Q: What does HSE06 give for FeNiAl2 (P4/mmm) (remark: without LO-TO splitting)?
A: The highest zone-center phonon frequency is 428 cm-1.

Task: estimate the r2SCAN result for ordered In0.5Ga0.5N (R-3m) (under 6 GPa) (remark: without LO-TO splitting).
Answer: highest zone-center phonon frequency 615 cm-1

Q: What does PBEsol give for BaAgAuF6 (C2) (remark: without LO-TO splitting)?
A: The highest zone-center phonon frequency is 589 cm-1.

Q: What does PBEsol give for MgZn5S4Se2 (P3m1) (+2% (0001) biaxial strain, out-of-plane dimension fixed) (remark: without LO-TO splitting)?
A: The highest zone-center phonon frequency is 369 cm-1.

Task: estimate the PBEsol result for BaCd2S3 (Immm) (remark: without LO-TO splitting).
Answer: highest zone-center phonon frequency 262 cm-1

Task: estimate the vdW-DF3-opt2 result for ZrAl2 (zirconium dialuminide) (P6/mmm) (-4.5% strain along [1-100], no Poisson relaxation) (remark: without LO-TO splitting).
Answer: highest zone-center phonon frequency 459 cm-1

Q: What does r2SCAN give for VFePtPd (I-4m2) (remark: doubtful; without LO-TO splitting)?
A: The highest zone-center phonon frequency is 201 cm-1.

Task: estimate the PET-MAD-S 1.6 (machine-learned potential) result for Cu2CdGeSSe3 (Cm) (remark: without LO-TO splitting).
Answer: highest zone-center phonon frequency 317 cm-1

Q: What does PET-OMAD-S (machine-learned potential) give for Zn2Ge2P3Bi (C2) (remark: without LO-TO splitting)?
A: The highest zone-center phonon frequency is 353 cm-1.

Task: estimate the PBEsol result for MgPbCdCuTe4 (P2/m) (remark: without LO-TO splitting).
Answer: highest zone-center phonon frequency 287 cm-1

Task: estimate the r2SCAN result for MnRuPdAl (F-43m) (lattice parameters set to MnRuNiAl values) (remark: without LO-TO splitting).
Answer: highest zone-center phonon frequency 344 cm-1

Q: What does r2SCAN give for MgCdHgZnTe4 (Pm) (remark: without LO-TO splitting)?
A: The highest zone-center phonon frequency is 249 cm-1.